First-principles data

Formula  System  Theory  Remark  Quadrupole coupling C_Q of ¹¹⁵In [MHz]  Field-gradient asymmetry η
a-InGaZnO4 obtained at a quenching rate of 270 K ps⁻¹  In atom (neighbours O at 2.12, 2.25, 2.26, 2.28 and 2.30 Å; H at 1.90 Å; nearest metal Ga at 2.99 Å; 1.9 Å from the defect) at interstitial H (charge -1; as H on metal; nearest metals In at 1.9 Å, In at 1.9 Å, Zn at 2.9 Å, Ga at 3.1 Å and Zn at 3.7 Å)  HSE06 on r2SCAN geometries  such values missed their lab check, which had only other elements; a learned potential made the glass; usually not the lowest form at this charge  -251  0.66